Computed values

CaCu₂Zn₂ intermetallic (No. 139)
functional: DFT-r2SCAN
mean atomic volume: 17.2 Å³/atom

Ga6P2AsSb3 (P3m1)
functional: GAM
lowest q = 0 optical phonon frequency ν_opt (minus sign if imaginary): 32.92 cm^-1